| Formula | Symmetry | Case | Functional | Calculated max. energy gap near EF [eV] | Calculated energy gap between occupied and unoccupied states [eV] |
|---|---|---|---|---|---|
| Ba6SSe5 | #12 | - | DD-r2SCANH | 3.580 | 3.580 |
| BaSr3O4 | #221 | point defect Se_O (next to 2 Ba and 4 Sr), 1-in-16 replacement | PBEsol | 1.987 | 1.987 |